PbLiCsSe2 (space group C2/m), (110) slab, 8.6 Å film | HSE03+SOC (remark: doubtful: it includes the strain energy of another functional's geometry) | surface energy per unit area: 0.20 J m-2
ZrNbCo4 (space group F-43m), W substituting for Zr, 1 in 4 | r2SCAN meta-GGA | a: 6.830 Å | mean dopant–neighbour distance over the 16 closest atoms: 2.813 Å | relative change in volume per atom: -1.239 %